Task: estimate the TASK result for substitutional zinc (Zn_Hf) near the interface in an amorphous HfO2-on-In3GaZn2O8 stack, both layers amorphous (0.9 Å from interface 2 in a-HfO2, coordinated by 8 O) (remark: one site in one model; a metastable level in HSE06; the glass itself may hold the carrier; includes a wider rearrangement of the stack; involves a charge at which the stack's own anions bond to each other; not converged with the cell's size; the same calculation in HSE06 missed its lab check).
Answer: +2/+1 CTL referenced to the VBM of amorphous In3GaZn2O8 0.02 eV

Q: What does TASK give for interstitial O near the interface of amorphous Al2O3 on amorphous In3GaZn2O8 (7.3 Å into the amorphous In3GaZn2O8 from interface 2, bonded to 1 In + 1 O + 1 Zn at charge +2, bonded to 2 In + 2 Zn at charge -2) (remark: one site in one model; the glass itself may hold the carrier; the same calculation in HSE06 missed its lab check)?
A: The 0/-2 CTL referenced to the VBM of amorphous In3GaZn2O8 is 0.64 eV.